Computed values

r2SCAN, Reuss's bound at 300 K gives the Li-Al compound Li3Al2 (R-3m, #166) a r2SCAN Reuss-averaged bulk modulus at 300 K of 35.3 GPa.

DFT (r2SCAN) gives the Rh-Pd-Sn compound RhPdSn (Pnma, #62) a shear modulus of elasticity of 43 GPa and a Young's modulus E of 119 GPa.

DFT (r2SCAN) gives MgGa2SnN4 (magnesium gallium tin nitride) (I-4, #82) a V/N of 13 A^3/atom.

PBEsol+DMFT at 600 K with a fixed double counting, paramagnetic gives NiCoS4 (nickel cobalt sulfide) (P2_1/c, #14) a DMFT-calculated electronic gap of the paramagnet of 0.0 eV, a DFT+DMFT mass enhancement factor of 2.17, a Sommerfeld parameter γ per f.u. in dynamical mean-field theory (DMFT) of 25.9 mJ/(mol K²), a largest DMFT instantaneous local moment m_inst along the spin quantisation axis of 1.49 Bohr magnetons and a maximum single-axis long-lived local moment of the paramagnetic phase from DMFT of 0.65 Bohr magnetons.

DFT (r2SCAN) predicts that Sc6AsS5 (C2/m, #12) has a compression modulus of 103 GPa.

r2SCAN+rVV10 gives Ag2HgSnTe3S (Cm, #8) a compression modulus of 40 GPa.

hybrid DFT (HSE06) predicts that Cu2GeTeSe2 (Imm2, #44) has a theoretical direct gap Eg^dir of 0.57 eV.

DFT (r2SCAN) gives Sc3S (scandium sulfide) (Cmcm, #63) a mass per unit volume of 3.47 g/cm³, an energy relative to the most stable decomposition products of 71 meV atom⁻¹, a cohesive energy per atom of 4.75 eV/atom and a N(EF) of 0.71 per eV per atom.

OFR2 predicts that D03 Fe3Al has a maximum local magnetic moment of 2.42 Bohr magnetons, a Js of 1.54 T, an absolute value of the spin polarization at EF of 44 % and an energy by which FM order is favored over the best competing order of 49 meV per magnetic atom. Experimentally, it has an ordered moment of 2.18 μB (DO3, for Fe, 300 K, Fe_II site, spin moment, corrected to perfect atomic order) and a saturation magnetisation of 1.1 T (293 K).

r2SCAN+rVV10 predicts that the Tm-Mg-Zn compound TmMgZn (P-62m, #189) has a V/N of 21 A^3/atom.

hybrid DFT (HSE06) predicts that Ruddlesden-Popper Sr3Cr2O7 (I4/mmm) has a theoretical band gap Eg of 0.0 eV.

DFT (r2SCAN) gives the (121) facet of GdCo2B6 (gadolinium cobalt boride) (Immm, #71) a specific surface energy of 1.9 J/m².

derived from the RPA on a second structure type (on r2SCAN's orbitals) predicts that the Th-Ir-Bi compound ThIrBi (F-43m, #216) has an absolute RPA energy difference relative to the ZrBeSi-type structure of 352 meV atom⁻¹.

DFT (r2SCAN) predicts that the Pu-Tl compound PuTl7 (Fm-3m, #225) (remark: the magnetic order is undecided) has a magnetic moment per atom of 0.7 μ_B/atom.

r2SCAN+U gives MgMn2SnO6 (magnesium manganese tin oxide) (R3, #146) a shear modulus of elasticity of 78 GPa and a Young's modulus E of 202 GPa.

fully quasi-harmonic phonons in HSE06 (with r2SCAN's k-mesh correction) gives Y2HfO5 (yttrium hafnium oxide) (Cmcm, #63) a mean linear thermal expansivity at T = 300 K from fully quasi-harmonic HSE06 phonons of 4.6 ppm/°C.

DFT (r2SCAN) predicts that the Hf-Fe-Al compound HfFeAl5 (P4/mmm, #123) has a magnetic moment per atom of 0.0 μ_B/atom.

DFT (r2SCAN) gives the (102) facet of ZrFe5Si3 (zirconium iron silicide) (P4/mmm, #123) a work function Φ of 4.0 eV.

DFT (r2SCAN) predicts that the (112) facet of LiNiO2 (lithium nickel oxide) (C2/m, #12) has a work function Φ of 4.2 eV.

DFT (r2SCAN) gives LaMg2Pd (Cmcm) a magnetic moment per atom of 0.0 μ_B/atom.

r2SCAN+DMFT at 600 K with a fixed double counting, paramagnetic predicts that Fe3Al8 (C2/c) has a DMFT-calculated electronic gap of the paramagnet of 0.0 eV, a DFT+DMFT mass enhancement factor of 1.20, a Sommerfeld parameter γ per f.u. in dynamical mean-field theory (DMFT) of 7.3 mJ/(mol K²), a largest DMFT instantaneous local moment m_inst along the spin quantisation axis of 1.62 Bohr magnetons and a maximum single-axis long-lived local moment of the paramagnetic phase from DMFT of 0.10 Bohr magnetons.

DFT (r2SCAN) gives the (120) surface of FeCoB2 (Pmn21) a specific surface energy of 2.1 J/m².

derived from the RPA on the spins' coupling (on r2SCAN+U's orbitals) predicts that NiSb2O4 (P42/mbc) (remark: too small to rank the orders) has a RPA energy of the ferromagnetic state relative to the most stable antiparallel order of 4.7 meV per magnetic atom.

r2SCAN+U gives MnFeNb4O12 (P21212) a magnetic moment per atom of 0.0 μ_B/atom.

hybrid DFT (HSE06) gives dolomite-type MgSn(BO3)2 a theoretical direct gap Eg^dir of 5.93 eV and a theoretical band-gap energy (incl. SOC) of 5.84 eV.

r2SCAN+rVV10 gives MgGa2GeN4 (Pmn2_1, #31) a V/N of 11 A^3/atom.

DFT (r2SCAN) gives L11 NiCu (remark: the magnetic order is undecided) a magnetic moment per atom of 0.0 μ_B/atom.

DFT (r2SCAN) predicts that Sc2InN (scandium indium nitride) (P6_3/mmc, #194) has a shear modulus of elasticity of 75 GPa and a Young's modulus E of 183 GPa.

DFT (r2SCAN) gives the (331) facet of Mn-Sn compound Mn3Sn (Fm-3m, #225) a specific surface energy of 1.1 J/m².

DFT (r2SCAN) gives the (210) surface of MgCuAs (F-43m) a specific surface energy of 0.9 J/m².

r2SCAN+U predicts that Cs2VF5 (cesium vanadium fluoride) (Pnma, #62) has a shear modulus of elasticity of 17 GPa and a Young's modulus E of 43 GPa.

DFT (r2SCAN) predicts that Cr9FeB6 (I4/m) has a mass per unit volume of 6.71 g/cm³, an energy relative to the most stable decomposition products of 42 meV atom⁻¹, a cohesive energy per atom of 4.85 eV/atom and a N(EF) of 0.58 per eV per atom.